tausonite (SrTiO₃), +1% biaxial strain parallel to (001)
functional: PBE
energy relative to the unstrained cell: 2.785 meV/atom
mean in-plane stress, positive in tension: 3.484 GPa

CsCl-type LuAu, ε_biax = +3% in the (001) plane, all other strains zero
functional: r2SCAN
remark: doubtful
energy relative to the unstrained cell: 23.57 meV/atom

CdHgSSe (R3m), -1% biaxial strain parallel to (0001)
functional: PET-MAD-S 1.6 (machine-learned potential)
energy relative to the unstrained cell: 1.512 meV/atom
mean in-plane stress, positive in tension: -0.862 GPa

WC-type TaAs, ε_biax = +3% in the (0001) plane, all other strains zero
functional: PET-MAD-S 1.6 (machine-learned potential)
energy relative to the unstrained cell: 29.82 meV/atom
mean in-plane stress, positive in tension: 9.091 GPa

AgCu₅Sn₂ (Pm), ε = +2.4% along [001], all other strain components zero
functional: SevenNet-0 (machine-learned potential)
energy relative to the unstrained cell: 3.190 meV/atom
uniaxial stress, positive in tension: 2.668 GPa

SnSiGe₂ (Cm), +1% biaxial strain parallel to (001)
functional: r2SCAN
energy relative to the unstrained cell: 2.036 meV/atom
mean in-plane stress, positive in tension: 1.391 GPa

Pb₆SeTe₅ (C2/m), ε_biax = +2.4% in the (100) plane, all other strains zero
functional: GFN1-xTB (tight binding)
energy relative to the unstrained cell: 20.24 meV/atom
mean in-plane stress, positive in tension: 4.404 GPa

trigonal Te (P3121), +1.2% uniaxial strain along [1-100]
functional: LDA
energy relative to the unstrained cell: 0.473 meV/atom
uniaxial stress, positive in tension: 0.391 GPa

MoSSe (P3̄m1), ε = +4.5% along [0001], all other strain components zero
functional: GFN1-xTB (tight binding)
remark: doubtful: it relaxed to a cell whose proportions differ from the given one's by over 8%
energy relative to the unstrained cell: 6.562 meV/atom
uniaxial stress, positive in tension: 2.081 GPa

Sc₂O₃ (R3m), uniaxially strained by -2.4% along [112̄0]
functional: rigid-ion Morse (force field)
energy relative to the unstrained cell: 2.261 meV/atom
uniaxial stress, positive in tension: -2.323 GPa

Ga₃Al₂As₄Sb (R3m), -0.8% biaxial strain parallel to (0001)
functional: PBEsol
energy relative to the unstrained cell: 1.460 meV/atom
mean in-plane stress, positive in tension: -1.161 GPa

Ba₂FeNbO₆ (P4/mmm), ε_biax = -3% in the (110) plane, all other strains zero
functional: PET-OMat-S (machine-learned potential)
remark: not the ground state
energy relative to the unstrained cell: 27.65 meV/atom
mean in-plane stress, positive in tension: -11.36 GPa

Pt3PdGeSi3 (Pm), +3% biaxial strain in the (100) plane
functional: SevenNet-0 (machine-learned potential)
energy relative to the unstrained cell: 11.58 meV/atom
mean in-plane stress, positive in tension: 3.891 GPa

Na2CaNI (P4/mmm), +3% uniaxial strain along [100]
functional: PBE
energy relative to the unstrained cell: 2.621 meV/atom
uniaxial stress, positive in tension: 1.162 GPa

Mg₆ZnO₇ (R3̄m), +1.2% biaxial strain parallel to (0001)
functional: rigid-ion Morse (force field)
energy relative to the unstrained cell: 2.897 meV/atom
mean in-plane stress, positive in tension: 4.006 GPa

Ga5AlSb6 (C222), -4.5% biaxial strain in the (001) plane
functional: PBE
energy relative to the unstrained cell: 32.98 meV/atom
mean in-plane stress, positive in tension: -4.091 GPa